DFT results

## bare ruthenium(0001), reaction [C2H3O2]* + Ru(cymene)(chd) → [C2H3O2]Ru(cymene)* + chd (Ru(cymene)(chd) = (1,3-cyclohexadiene)(p-cymene)ruthenium) at a full inhibitor layer of acetic acid (bound by AcOH → C2H3O2* + ½ H2; 7.6 per nm²), less one molecule per cell,, A = 1.57 nm², P = 10 Pa
transition-state theory on optB88-vdW//r²SCAN+rVV10 results
remark: not checked against measurements; a spectator ligand has slipped on or left its metal; an unconfirmed saddle; with estimated vibrations
log₁₀ of the net reaction rate per surface site (s⁻¹) at 150 °C, side reactions ignored: -27.4
log₁₀ of the net reaction rate per surface site (s⁻¹) at 250 °C, side reactions ignored: -22.2
log₁₀ of the net reaction rate per surface site (s⁻¹) at 350 °C, side reactions ignored: -18.7

## amorphous SiO₂ surface bearing 4.1 OH groups per nm², reaction O-H* + Ti(NMe2)4 → O-Ti(NMe2)3* + HNMe2 (Ti(NMe2)4 = tetrakis(dimethylamido)titanium) at a full inhibitor layer of acetic acid (bound by AcOH + OH* → C2H3O2* + H2O; 3.4 per nm²), less one molecule per cell,, A = 1.45 nm², P = 10 Pa
transition-state theory on optB88-vdW//r²SCAN+rVV10 results
remark: not checked against measurements; from a constrained structure, not a true saddle; one patch of a glass that a learned potential made; the separated products may be too high; the slab has a lower form; with estimated vibrations
log₁₀ of the net reaction rate per surface site (s⁻¹) at 150 °C, side reactions ignored: 4.2
log₁₀ of the net reaction rate per surface site (s⁻¹) at 250 °C, side reactions ignored: 4.1
log₁₀ of the net reaction rate per surface site (s⁻¹) at 350 °C, side reactions ignored: 3.3

## amorphous Si3N4 with 4.3 NH2 and 4.3 NH per nm², reaction [C5H7O2]* + Ru(tmm)(CO)3 → [C5H7O2]Ru(tmm)(CO)2* + CO (Ru(tmm)(CO)3 = tricarbonyl(trimethylenemethane)ruthenium) at a full inhibitor layer of acetylacetone (enol) (bound by Hacac + NH2* → C5H7O2* + NH3; 3.4 per nm²), 1.16 nm² cell, gas at 10 Pa
transition-state theory on HSE06-D3(BJ)//r²SCAN+rVV10 results
remark: not checked against measurements; from a constrained structure, not a true saddle; its edge-sharing tetrahedra may be unusually reactive; one patch of a glass that a learned potential made; the slab has a lower form; with estimated vibrations
log₁₀ of the net reaction rate per surface site (s⁻¹) at 150 °C, side reactions ignored: -18.6
log₁₀ of the net reaction rate per surface site (s⁻¹) at 250 °C, side reactions ignored: -15.1
log₁₀ of the net reaction rate per surface site (s⁻¹) at 350 °C, side reactions ignored: -12.7

## amorphous HfO₂ surface bearing 6.7 OH groups per nm², reaction O-H* + Hf(NMe2)4 → O-Hf(NMe2)3* + HNMe2 (Hf(NMe2)4 = tetrakis(dimethylamido)hafnium) at a full inhibitor layer of 1,2,4-triazole (bound by triazole + OH* → C2H2N3* + H2O; 4.2 per nm²), A = 1.19 nm², P = 10 Pa
transition-state theory on rev-vdW-DF2//r²SCAN+rVV10 results
remark: not checked against measurements; a surface atom is drawn up, over an unknown barrier; one patch of a glass that a learned potential made; with estimated vibrations
log₁₀ of the net reaction rate per surface site (s⁻¹) at 150 °C, side reactions ignored: -8.0
log₁₀ of the net reaction rate per surface site (s⁻¹) at 250 °C, side reactions ignored: -7.8
log₁₀ of the net reaction rate per surface site (s⁻¹) at 350 °C, side reactions ignored: -7.8

## amorphous TiO₂ surface bearing 4.1 OH groups per nm², reaction O-[C5H13O2Si]* + MoCl5 → O-MoCl4* + [C5H13O2Si]Cl* at a full inhibitor layer of trimethoxy(propyl)silane (bound by Si(nPr)(OMe)3 + H* → SiC5H13O2* + CH4O; 2.0 per nm²), less one molecule per cell,, A = 1.46 nm², P = 10 Pa
transition-state theory on optB88-vdW//r²SCAN+rVV10 results
remark: not checked against measurements; from a constrained structure, not a true saddle; one patch of a glass that a learned potential made; the product can fall back, so it assumes a further step that takes 1 s; the true top may be higher; with estimated vibrations
log₁₀ of the net reaction rate per surface site (s⁻¹) at 250 °C, side reactions ignored: -2.3
log₁₀ of the net reaction rate per surface site (s⁻¹) at 400 °C, side reactions ignored: -4.0
log₁₀ of the net reaction rate per surface site (s⁻¹) at 550 °C, side reactions ignored: -5.8

## hydroxylated monoclinic ZrO2(-111), with 4.5 bridging OH per nm², reaction C6H11* + H2 → C6H12 + H* at a full inhibitor layer of 3-hexyne (bound by hexyne + H* → C6H11*; 3.0 per nm²), 1.33 nm² cell, gas at 10 Pa
transition-state theory on r²SCAN+rVV10 results
remark: this method missed its lab check on layers' densities and losses; the adsorbed and transition states count from slightly different forms of the surface; the reference surface relaxed to a lower form; with estimated vibrations
log₁₀ of the net reaction rate per surface site (s⁻¹) at 150 °C, side reactions ignored: -31.1
log₁₀ of the net reaction rate per surface site (s⁻¹) at 250 °C, side reactions ignored: -24.8
log₁₀ of the net reaction rate per surface site (s⁻¹) at 350 °C, side reactions ignored: -20.5
log₁₀ of the net reaction rate per surface site (s⁻¹) at 450 °C, side reactions ignored: -17.4

## amorphous Al₂O₃ surface bearing 7.2 OH groups per nm², reaction [C5H7O2]* + Ru(tmm)(CO)3 → [C5H7O2]Ru(tmm)(CO)2* + CO (Ru(tmm)(CO)3 = tricarbonyl(trimethylenemethane)ruthenium) at a full inhibitor layer of acetylacetone (enol) (bound by Hacac + OH* → C5H7O2* + H2O; 3.6 per nm²), A = 1.11 nm², P = 10 Pa
transition-state theory on ωB97M-V//r²SCAN+rVV10 results
remark: not checked against measurements; an unconfirmed saddle; one patch of a glass that a learned potential made; the slab has a lower form; with estimated vibrations
log₁₀ of the net reaction rate per surface site (s⁻¹) at 150 °C, side reactions ignored: -15.0
log₁₀ of the net reaction rate per surface site (s⁻¹) at 250 °C, side reactions ignored: -12.4
log₁₀ of the net reaction rate per surface site (s⁻¹) at 350 °C, side reactions ignored: -10.7

## pristine TiN(100), reaction imidazole → C3H3N2* + H* (by C-H scission, with the H going to the surface's N), A = 1.16 nm², P = 10 Pa
transition-state theory on optB88-vdW//r²SCAN+rVV10 results
remark: r2SCAN+rVV10 missed its lab check on sticking probabilities; its electronic state is in doubt; the product can fall back, so it assumes a further step that takes 1 s; with estimated vibrations
log₁₀ of the net reaction rate per surface site (s⁻¹) at 150 °C, side reactions ignored: -9.5
log₁₀ of the net reaction rate per surface site (s⁻¹) at 250 °C, side reactions ignored: -10.1
log₁₀ of the net reaction rate per surface site (s⁻¹) at 350 °C, side reactions ignored: -10.5
log₁₀ of the net reaction rate per surface site (s⁻¹) at 450 °C, side reactions ignored: -10.8

## bare tungsten(110), reaction HfCl4 → HfCl3* + Cl* at a full inhibitor layer of CF3COOH (bound by CF3COOH → C2OF3* + O* + ½ H2; 3.4 per nm²), A = 1.48 nm², P = 10 Pa
transition-state theory on r²SCAN+rVV10 results
remark: not checked against measurements; from a constrained structure, not a true saddle; the product can fall back, so it assumes a further step that takes 1 s; with estimated vibrations
log₁₀ of the net reaction rate per surface site (s⁻¹) at 150 °C, side reactions ignored: 4.2
log₁₀ of the net reaction rate per surface site (s⁻¹) at 250 °C, side reactions ignored: 3.2
log₁₀ of the net reaction rate per surface site (s⁻¹) at 350 °C, side reactions ignored: 0.5

## bare copper(111), reaction MoCl5 → MoCl4* + Cl* at a full inhibitor layer of 3-hexyne (bound by hexyne → C6H9* + ½ H2; 2.7 per nm²), less one molecule per cell,, A = 1.48 nm², P = 10 Pa
transition-state theory on optB88-vdW//r²SCAN+rVV10 results
remark: not checked against measurements; an unconfirmed saddle; the inhibitors move aside, over an unknown barrier; the product can fall back, so it assumes a further step that takes 1 s; with estimated vibrations
log₁₀ of the net reaction rate per surface site (s⁻¹) at 250 °C, side reactions ignored: -1.4
log₁₀ of the net reaction rate per surface site (s⁻¹) at 400 °C, side reactions ignored: -1.0
log₁₀ of the net reaction rate per surface site (s⁻¹) at 550 °C, side reactions ignored: -0.7

## bare Mo(110), reaction SiMe2(NMe2)2 → C6H17N2Si* + H* (by C-H scission; SiMe2(NMe2)2 = bis(dimethylamino)dimethylsilane), 1.12 nm² cell, gas at 10 Pa
transition-state theory on rev-vdW-DF2//r²SCAN+rVV10 results
remark: this method missed its lab check on sticking probabilities; assumes that the H is carried off; crowded by its periodic images; with estimated vibrations
log₁₀ of the net reaction rate per surface site (s⁻¹) at 150 °C, side reactions ignored: 4.3
log₁₀ of the net reaction rate per surface site (s⁻¹) at 250 °C, side reactions ignored: 4.3
log₁₀ of the net reaction rate per surface site (s⁻¹) at 350 °C, side reactions ignored: 4.2
log₁₀ of the net reaction rate per surface site (s⁻¹) at 450 °C, side reactions ignored: 4.2

## amorphous Ta₂O₅ surface bearing 4.7 OH groups per nm², reaction O-[C3H9Si]* + Ru(EtCp)2 → O-Ru(EtCp)* + [C3H9Si]EtCp (Ru(EtCp)2 = bis(ethylcyclopentadienyl)ruthenium) at a full inhibitor layer of (dimethylamino)trimethylsilane (bound by SiMe3(NMe2) + H* → SiC3H9* + C2H7N; 3.9 per nm²), less one molecule per cell,, A = 1.27 nm², P = 10 Pa
transition-state theory on ωB97M-V//r²SCAN+rVV10 results
remark: not checked against measurements; a higher saddle may lie on the way; crowded by its periodic images; from a constrained structure, not a true saddle; one patch of a glass that a learned potential made; the slab has a lower form; with estimated vibrations
log₁₀ of the net reaction rate per surface site (s⁻¹) at 150 °C, side reactions ignored: -33.4
log₁₀ of the net reaction rate per surface site (s⁻¹) at 250 °C, side reactions ignored: -26.4
log₁₀ of the net reaction rate per surface site (s⁻¹) at 350 °C, side reactions ignored: -21.8